Computed values

compound	space group	case	theory	volume [Å³/atom]
hexagonal ordered Cd0.5Zn0.5Se	P6_3mc, #186	+3% (0001) biaxial strain	Stillinger-Weber (force field)	26